- gas-phase DI channel e⁻ + ZrHCl₃ → 2e⁻ + ZrCl₃⁺ + H: r²SCAN-D4//ωB97X-D3(BJ) (remark: not checked against measurements) Eth (thermochemical, 0 K) 10.62 eV
- dissociation of aqueous [WO(O₂)₂(H₂O)₂] into H⁺ and [WO(O₂)₂(OH)(H₂O)]⁻, ligand, in any protonation state: peroxide: DLPNO-CCSD(T)/CBS//B3LYP-D4 plus ωB97M-V/SMD solvation with no outer waters and a literature proton hydration energy (remark: the same calculation in ωB97M-V/SMD missed its lab check; the method's mean absolute error on like measurements is 4.4 log units) pKa (25 °C) -2.3
- polar orthorhombic zirconium oxide, interstitial Ag (Agᵢ): r²SCAN with HSE06 band edges (remark: a lower state may be missing; less sure for a partly filled d or f shell; the carriers may be the host's own; the host's gap may be too narrow) trap level Et − Ev (2+/3+) 0.99 eV, trap depth Ec − Et (2+/3+) 4.51 eV, trap level Et − Ev (+/2+) 1.44 eV, trap depth Ec − Et (+/2+) 4.06 eV, trap level Et − Ev (-/+) 4.21 eV, trap depth Ec − Et (-/+) 1.29 eV
- neutral Tl atom interacting with a neutral Pb atom in vacuum, lowest electronic state found, head-on collision, vs. center-of-mass energy: scalar-relativistic Hartree-Fock (remark: not checked against measurements) distance of closest approach at 300 eV 1.086 Å, distance of closest approach at 1000 eV 0.821 Å, distance of closest approach at 3000 eV 0.612 Å
- Si(100) 2×1 with both atoms of every dimer bearing one F, etch step (*Si)SiF3 + F2(g) → *SiF + SiF4(g) (F2 breaking the last Si-Si back bond; once the site has reacted with 2 F2), A = 1.18 nm² per surface cell: ωB97M-V//r²SCAN+rVV10 (remark: not checked against measurements) energy of reaction between the separated reactants and the separated products -7.82 eV
- O vacancy with added H near the amorphous SiO₂/amorphous InGaZnO₄ interface, 1.6 angstroms inside the SiO₂ (amorphous) from interface 1: TASK (remark: one site in one model; the passivant doesn't stay bonded at the defect; an unsure charge correction; the same calculation in HSE06 missed its lab check) Et − Ev (+3/+1), a-InGaZnO₄ 1.61 eV
- intermediate in the oxidative addition reaction Ru(CH₂CHCHCH₂)(CO)₂ + H₂ → RuH₂(CH₂CHCHCH₂)(CO)₂ in the gas phase, singlet state, old and new bonds both present: ωB97X-D3(BJ) S − ΣS(free reactants) at 298 K, 1 bar -123.6 J/(mol K), net Hirshfeld charge on the first reactant moiety -0.02 e
- amorphous InGaZnO4 of low density (5.53 g/cm³), In atom (with a share of the trapped electrons; neighbours O at 2.09, 2.15, 2.22 and 2.28 Å; nearest metal In at 2.68 Å; 4.54 Å from the defect) at an O vacancy holding one H (charge -1; as H on metal; the missing O was bonded to 1 In, 1 Ga and 1 Zn; nearest metals Ga at 1.8 Å, Zn at 1.9 Å, In at 2.6 Å, Ga at 2.8 Å and Ga at 3.4 Å): DFT (r2SCAN) (remark: such values missed their lab check, which had only other elements; a learned potential made the glass; metals trap two of the electrons, and in HSE06 such forms are almost never as stable as charge +1) ¹¹⁵In C_Q -237 MHz, asymmetry parameter η of the electric field gradient tensor 0.59
- reaction Mo(CH2CHCH2)Cp(CO)2* → MoCp(CO)2* + CH2CHCH2* on Mo(111): RPBE//rev-vdW-DF2 (remark: this method puts whole depositions too far uphill) reaction energy E_rxn, non-interacting separate adsorbates -1.53 eV
- m-hafnium dioxide, Hf self-interstitial (Hfᵢ), spin-polarized, total moment 0 μB at charge state +4 and 1 μB at charge state +3: hybrid DFT (HSE06) (remark: an unsure charge correction; such values missed their lab check) relaxation energy in charge state +4, from the equilibrium geometry of charge state +3 0.84 eV, SHR in charge state +4, from the geometry of charge state +3 19, effective mode energy in charge state +4, one-dimensional +4/+3 configuration coordinate 35 meV, relaxation energy in charge state +3, from the equilibrium geometry of charge state +4 0.84 eV, SHR in charge state +3, from the geometry of charge state +4 19, effective mode energy in charge state +3, one-dimensional +4/+3 configuration coordinate 36 meV
- the reaction CHCHC* → CHC* + CH* on Al-terminated γ-TiAl(110): r²SCAN+rVV10//rev-vdW-DF2 (remark: not checked against measurements; the slab's lower magnetic state isn't used) reaction energy E_rxn, non-interacting separate adsorbates -0.55 eV
- S occupying an Al site at the coincidence-site-lattice Σ9 (221)[11̄0] symmetric tilt boundary in CsCl-type NiAl, solute on the roomiest Al site, 0.74 nm² of boundary per solute atom: DFT (r2SCAN) (remark: not checked against measurements) segregation energy from substitutional solution in the NiAl bulk (negative when the solute is bound) -1.48 eV
- a-InGaZnO (In:Ga:Zn = 1:3:2), In atom (neighbours O at 2.08, 2.09, 2.13, 2.24 and 2.27 Å; nearest metal Ga at 2.99 Å; 2.59 Å from the defect) at an O vacancy (charge +1; the missing O was bonded to 3 In and 1 Ga; nearest metals Ga at 1.8 Å, In at 2.4 Å, In at 2.5 Å, In at 2.6 Å and Zn at 3.0 Å): LAK on r²SCAN geometries (remark: a learned potential made the glass; this form is never the stable one in HSE06) site-projected s spin magnetisation (PAW sphere) 0.003 electrons, np↑ − np↓ within the atomic PAW sphere -0.001 electrons, local d spin magnetization in the PAW sphere 0.001 electrons
- gaseous PF5, name: phosphorus pentafluoride: r²SCAN-D4//ωB97X-D3(BJ) (remark: this method's mean absolute error is over its lab check's limit) ionization energy without geometry relaxation 14.13 eV
- rutile stannic oxide, interstitial Cl (Clᵢ), at the lowest point of the migration energy curve: DFT (r2SCAN) (remark: a rival form or path lies close; not checked against measurements) lowest eigenvalue of the elastic dipole tensor in charge state +1, with the Fermi level at the VBM (positive for lattice expansion) 9.9 eV, elastic dipole P_mid (intermediate eigenvalue, positive for outward expansion of the crystal), charge +1, EF = VBM 25.1 eV, largest eigenvalue of the defect force-dipole tensor at charge +1, with the Fermi level at the valence band edge (positive when the defect expands the lattice) 33.3 eV
- gaseous Ta(iPr)Cl4, name: tetrachloro(isopropyl)tantalum: B2GP-PLYP-D3(BJ)//ωB97X-D3(BJ) (remark: not checked against measurements) ionization energy without geometry relaxation 9.90 eV, adiabatic ionization energy 8.38 eV, EA_vert 1.76 eV, adiabatic electron affinity (EA_a) 2.04 eV, vertical electron detachment energy of the anion 2.30 eV